Calculated properties

Crystal & System & Functional & Remark & Result \\
\hline
adsorbate-free AlAs(110) & neutral Sb atom on As's site, lateral cell area of 1.36 nm² & r²SCAN+rVV10 & this method missed its lab check & segregation energy from the sixth atomic layer to the top atomic layer (negative if favourable) -0.45 eV; segregation energy from the sixth atomic layer to the second atomic layer (negative if favourable) -0.07 eV; segregation energy from the sixth atomic layer to the third atomic layer (negative if favourable) -0.09 eV; segregation energy from the sixth atomic layer to the fourth atomic layer (negative if favourable) -0.02 eV \\
adsorbate-free GaSb(110) & neutral In atom on Ga's site, lateral cell area of 1.58 nm² & rev-vdW-DF2//r²SCAN+rVV10 & r2SCAN+rVV10 missed its lab check & segregation energy from the sixth atomic layer to the top atomic layer (negative if favourable) -0.19 eV; segregation energy from the sixth atomic layer to the second atomic layer (negative if favourable) -0.12 eV; segregation energy from the sixth atomic layer to the third atomic layer (negative if favourable) 0.00 eV; segregation energy from the sixth atomic layer to the fourth atomic layer (negative if favourable) -0.01 eV \\
clean GaAs(110) & neutral Be atom on Ga's site, 1.35 nm² cell & r²SCAN+rVV10 & this method missed its lab check & segregation energy from the sixth atomic layer to the top atomic layer (negative if favourable) 0.15 eV; segregation energy from the sixth atomic layer to the second atomic layer (negative if favourable) 0.13 eV; segregation energy from the sixth atomic layer to the third atomic layer (negative if favourable) 0.00 eV; segregation energy from the sixth atomic layer to the fourth atomic layer (negative if favourable) -0.01 eV \\
clean GaAs(110), strained by −3.0% in its plane & neutral Si atom on Ga's site, 1.27 nm² cell & HSE06-D3(BJ)//r²SCAN+rVV10 & r2SCAN+rVV10 missed its lab check & segregation energy from the sixth atomic layer to the top atomic layer (negative if favourable) -0.90 eV; segregation energy from the sixth atomic layer to the third atomic layer (negative if favourable) -0.39 eV \\